DFT results

| Compound | System | Theory | Remark | Result |
|---|---|---|---|---|
| near-interface O vacancy in HfO2/SiO2/strained Si0.75Ge0.25(001) (in-plane lattice constant of Si) | 1.3 Å into the amorphous SiO2 from interface 1, the upper (001) face of Si0.75Ge0.25 against SiO2, at a site bonded to 2 Si | HSE | one site in one model; this method missed its lab check | isotropic Si-29 hyperfine coupling of the atom with the most spin (charge state +1) -454.8 MHz |
| near-interfacial V_O in an amorphous Y2O3/SiO2 bilayer, both layers amorphous | 3.0 Å into the amorphous SiO2 from interface 1, at a site bonded to 2 Si | HSE | one site in one model; this method missed its lab check | isotropic Si-29 hyperfine coupling of the atom with the most spin (charge state +1) -228.7 MHz |
| H_i near the SiO2/Si0.75Ge0.25(110) interface, Si0.75Ge0.25 strained to Si | 0.2 Å into the Si0.75Ge0.25 from interface 1, bonded to 1 Si at charge +1, bonded to 1 Si at charge -1 | HSE | one site in one model; its rebonding leaves an atom further out short of a bond; this method missed its lab check | isotropic Si-29 hyperfine coupling of the atom with the most spin (charge state 0) -356.3 MHz |
| a Si dangling bond (backed by three C) with added SH near the interface of SiO2 on the polar faces of 4H-SiC (model 3) | 0.7 Å into the 4H-SiC from interface 1, the Si face, (0001), of 4H-SiC against SiO2 | HSE | one site in one model; its depth differs with its charge; this method missed its lab check | isotropic Si-29 hyperfine coupling of the atom with the most spin (charge state -1) -661.0 MHz |
| H interstitial near the interfaces of HfO2 on SiO2 on Si(110) | 0.6 Å into the Si from interface 1, the upper (110) face of Si against SiO2, bonded to 1 Si at charge +1, bonded to 1 Si at charge -1 | HSE | one site in one model; this method missed its lab check | isotropic Si-29 hyperfine coupling of the atom with the most spin (charge state 0) -32.6 MHz |
| N vacancy close to the GaN(1-100)/Si3N4 interface | 5.2 Å into the amorphous Si3N4 from interface 2, at a site bonded to 3 Si | HSE | one site in one model; this method missed its lab check | isotropic Si-29 hyperfine coupling of the atom with the most spin (charge state 0) -1004.0 MHz |
| Au replacing one Si atom near the interface of the Si4O5N2/Si(001) stack after H addition | 3.4 Å into the Si from interface 1 | HSE | one site in one model; this method missed its lab check | isotropic Si-29 hyperfine coupling of the atom with the most spin (charge state +1) -80.2 MHz |
| V_Si near the Si2N2O/Si(001) interface | 2.3 Å into the Si from interface 1, at a site bonded to 4 Si | HSE | one site in one model; this method missed its lab check | isotropic Si-29 hyperfine coupling of the atom with the most spin (charge state -1) -516.3 MHz |
| missing O atom near the interface of noncrystalline SiO2 with the β-Ga2O3(010) surface | 1.5 Å into the amorphous SiO2 from interface 1, at a site bonded to 2 Si | HSE | one site in one model; this method missed its lab check | isotropic Si-29 hyperfine coupling of the atom with the most spin (charge state +1) -1066.3 MHz |